Computed values

At the TPSS level, Cr3Si-type Ta3Pt shows a density of electronic states g(E) within roughly 0.4 eV on either side of the Fermi level of 1.006 states/eV per atom.

According to PBEsol, Cr_Al in Pt3Al (space group I4/mcm) (substituted fraction x = 1/8) has a density of electronic states g(E) within roughly 0.4 eV on either side of the Fermi level of 0.668 states/eV per atom, a spin polarization around the Fermi energy of 19.26 % and a largest on-site spin moment of 2.361 μB.

According to MS0, Ca_Mg in MgLa4Zn (space group P4/mmm) (substituted fraction x = 1/4) has a density of electronic states g(E) within roughly 0.4 eV on either side of the Fermi level of 1.210 states/eV per atom.

According to LDA+SOC, Cd_Ga in CuGaGe (space group F-43m) (substituted fraction x = 1/8) has a density of electronic states g(E) within roughly 0.4 eV on either side of the Fermi level of 0.352 states/eV per atom.

According to r²SCAN+SOC, Pd_Pt (site 2 of 4) in Pt9Zn2Sn (space group P4/mmm) (substituted fraction x = 1/18) has a density of electronic states g(E) within roughly 0.4 eV on either side of the Fermi level of 0.689 states/eV per atom.

According to HSE06, Zn_Co in Sc2Co3Pt (space group R-3m) (doped with 8.33% zinc) has a density of electronic states g(E) within roughly 0.4 eV on either side of the Fermi level of 0.397 states/eV per atom, a spin polarization around the Fermi energy of -15.53 %, a total magnetization of the cell of 12.92 μB and a largest on-site spin moment of 1.946 μB.

At the r²SCAN+D3(BJ)-ATM level, neutral Pt_As in Pt5GaAs (space group P4/mmm) (28 atoms/cell) shows a density of electronic states g(E) within roughly 0.4 eV on either side of the Fermi level of 0.478 states/eV per atom.

At the optB88-vdW level, neutral Vac_C (next to 1 Nb, 4 Ta and 1 Ti) in TiTa2NbC4 (space group P4/mmm) (32 atoms/cell) shows a density of electronic states g(E) within roughly 0.4 eV on either side of the Fermi level of 0.342 states/eV per atom.

According to HISS, BaAu6Si8 (space group R-3) has a density of electronic states g(E) within roughly 0.4 eV on either side of the Fermi level of 0.272 states/eV per atom.

According to rev-vdW-DF2, W3AgRh8 (space group P1) (distant dopant pair) (remark: doubtful: the average over energy may be far from the value at the Fermi level itself, and can even change the other way) has a density of electronic states g(E) within roughly 0.4 eV on either side of the Fermi level of 0.702 states/eV per atom.

At the HSE06 level, a neutral Rh vacancy (site 1 of 3) in Mo3Rh5 (space group Amm2) (32-atom cell) shows a density of electronic states g(E) within roughly 0.4 eV on either side of the Fermi level of 0.629 states/eV per atom.

According to LAK, Ni4Si (space group I4/m) has a density of electronic states g(E) within roughly 0.4 eV on either side of the Fermi level of 1.218 states/eV per atom.